Ag2ZnGeTe4 in #82 | PET-OMAD-S (machine-learned potential) | volume 29.8 Å³ per atom
Ti2Pt2SnSi in P-4m2 | DFT-HSE06 | computed smallest direct gap 1.500 eV | hole mass (harmonic mean over directions) 0.663 m_e
ScIrCo4 in #216 | DFT (LDA) | computed band gap 0.00 eV
Pt5AlSi in P4/mmm | DFT (LDA) | density of states within about 0.2 eV of the Fermi level 0.453 states/eV per atom
BeGa2SiN4 in I-42m | MS2 | volume 10.0 Å³ per atom
NbTa2Mo5 in #139 | PET-OMAD-S (machine-learned potential) | bulk modulus 225 GPa
ordered MgAl0.5In1.5Se4 in #166 | PET-OMAD-S (machine-learned potential) | transverse speed of sound in a polycrystal 1.669 km/s | elastic Debye temperature 192.6 K
ordered Ba0.5Ca1.5Zn in #99 | PET-OMat-S (machine-learned potential) | elastic constant C44 13.43 GPa | Poisson's ratio (Hill average) 0.223 | longitudinal speed of sound in a polycrystal 3.453 km/s | transverse speed of sound in a polycrystal 2.061 km/s | elastic Debye temperature 210.7 K
RhNi2Ag3 in #123, constrained to the RhNi2Zn3 lattice | TM | computed band gap 0.00 eV
ZrPtRuZn in #216 | DFT-HSE06 | computed band gap 0.00 eV
ordered AlAs0.8Sb0.2 in #119 | DFT-r2SCAN | formation energy -0.54 eV per atom
InGaAlN3 in #156 | DFT-PBEsol | mean electron effective mass 0.13 electron masses